Calculated properties

LDA run on RbKZn2P2 [P-3m1], (11-20) surface, 6.1 Å film (remark: doubtful: it includes the strain energy of another functional's geometry) finished: E_surf = 0.72 J m-2
r²SCAN run on Mg₂RuH₄ [No. 63], Sr on the Mg site, 1/16 substitution finished: substitution energy E_sub = 0.24 eV
r2SCAN+D3(BJ) run on Mg₂Cd₃Se₅ [No. 8], Sb on the Se site (site 1 of 5), 1/15 substitution finished: total magnetization of the cell = 1 μB, maximum site-projected spin moment = 0.304 μB
HSEsol run on sodium hexachlorozirconate(IV) [No. 148], ultrathin sheet, N = 4 layers (remark: doubtful) finished: conduction-band effective mass = 2.35 m0
r²SCAN run on KMnO4 [Pnma] finished: E_form = -1.57 eV/atom [measured: formation enthalpy = -813.4 kJ/mol (298 K)]
PET-OMat-S (machine-learned potential) run on SrNiIn₄ [No. 63], (110) face, film 8.6 angstroms in thickness finished: E_surf = 0.63 J m-2
r²SCAN run on Ni2V2O7 [C2/m], Cl substituting for O (2-fold site), 1 in 21 finished: cell length a = 6.491 Å, b = 8.470 Å, c-axis lattice parameter = 4.949 Å, ΔV_atom/V_atom = 2.987 %
GGA-PBEsol run on BaNi2Cu3 [Cmcm], Mn substituting for Ni, 1 in 8 finished: electronic DOS in a window of about ±0.4 eV centered on the Fermi energy = 0.700 states/eV per atom, spin polarization around the Fermi energy = -8.75 %, total magnetization of the cell = 4.562 μB, maximum site-projected spin moment = 3.404 μB
N12 run on Zr₂Au₂AlGa [No. 115] finished: bulk elastic modulus = 124 GPa
r²SCAN run on FeCo3N [R-3m] finished: cell length a = 5.261 Å, c-axis lattice parameter = 6.446 Å, calculated density = 7.953 g/cm³, nearest-neighbor distance averaged over all atoms = 2.014 Å, mean interatomic distance between iron and its 12 nearest neighbouring atoms = 2.631 Å
r²SCAN run on Fe2Pd8Au [C2/m], (100) surface, 13.2 Å film finished: calculated E_gap = 0.00 eV
GGA-PBEsol run on barium hexafluoroplumbate(IV) [No. 148] finished: conduction-band effective mass = 0.74 m0
rev-vdW-DF2 run on Al2Sn4O11 [P-1] (remark: doubtful) finished: harmonic average of the effective mass of holes over crystal directions = 3.636 m0
HSE run on InGaAsSb [No. 156], (112̄0) face, film 6.5 angstroms in thickness finished: electron affinity (EA) = 4.17 eV
HSE run on CdZn₅S₄Te₂ [No. 156], Se on the Te site (site 1 of 2), 1/8 substitution (remark: doubtful: it includes the strain energy of another functional's geometry) finished: substitution energy E_sub = -0.72 eV
MACE-MPA-0 (machine-learned potential) run on Fe₈Co₂Pd₄CuNi [No. 139] finished: mean atomic volume = 12.8 Å³/atom
LDA run on SrSc₂In₃ [No. 123], (101) face, film 13.8 angstroms in thickness finished: E_vac − EF = 2.96 eV
r²SCAN run on Y₂SnC [No. 166], neutral C vacancy, 28-site supercell finished: electronic DOS in a window of about ±0.4 eV centered on the Fermi energy = 0.361 states/eV per atom
GAM run on MgCd₂Hg₂S₅ [No. 44], neutral Hg vacancy (site 2 of 2), 30-site supercell (remark: doubtful: the moment doesn't fit the electron count, so bands are partly filled on this k-mesh) finished: total magnetization of the cell = 1.686 μB, maximum site-projected spin moment = 0.191 μB
GGA-PBEsol run on AgAuAl₂O₄ [No. 187], (112̄0) face, film 7.2 angstroms in thickness finished: electron affinity (EA) = 3.86 eV
LDA run on tricalcium dinitride [No. 167], (101̄0) face, film 7.1 angstroms in thickness finished: electron affinity (EA) = 0.92 eV
GGA-PBEsol run on Ti₃V₂C₅ [No. 12] finished: bulk elastic modulus = 292 GPa
GGA-PBEsol run on antifluorite dilithium oxide, Mo on the Li site, 1/32 substitution finished: total magnetization of the cell = 5 μB
HSE run on monoclinic cobalt metagermanate, (001) face, film 9.9 angstroms in thickness finished: nearest-neighbor distance averaged over all atoms = 1.785 Å, film thickness (nucleus to nucleus) = 9.035 Å, smallest interatomic separation = 1.699 Å